DFT results

crystal	space group	case	functional	remark	quadrupole coupling eQVzz/h of ¹⁷O [MHz]	net spin on the atom (in its Voronoi cell) [electrons]
monoclinic HfO2	P21/c	La on Hf's site, charge +1, spin 1, about C1 symmetry, nucleus: O with 3 Hf at 2.08 to 2.25 Å and 1 O at 2.29 Å, 2.29 Å from the atom with the most spin	r2SCAN on HSE06 geometries	a lower, rearranged state exists	-6.31	0.399